formula  symmetry  method  V/N [Å3/atom]
Y4Co3Zn  Pmm2  PBEsol  20.2